| formula | case | functional | remark | energy relative to AbC AccA stacking [meV per unit cell] | vdW gap d_vdW (atomic plane to atomic plane) [angstrom] |
|---|---|---|---|---|---|
| bilayer of GaSe-type GaInS2 (S-Ga-In-S from the bottom) on HfSe2 in AbC BaaB stacking | sites lettered from the bottom, anions in capitals, strained to a common lattice | optB86b-vdW | not checked against measurements; sensitive to the choice of valence shells | 10.33 | 3.119 |